Tl₄O₃ in P2₁/m; r²SCAN + SOC (remark: The undoped crystal's own electrons and holes change the coefficient by 10 μV/K or more up to 10¹⁹ per cm³ at 900 K, and the second set's often at heavier doping and lower temperature too. Those values hang on the gap, and on giving electrons and holes the same relaxation time. r2SCAN usually makes a gap too narrow. HSE06 gives these bands a gap of 1.19 eV); intrinsic conductivity normalised by the relaxation time τ at 600 K: 0.0012 ×10¹⁸ per Ω m s; intrinsic conductivity normalised by the relaxation time τ at 900 K: 0.041 ×10¹⁸ per Ω m s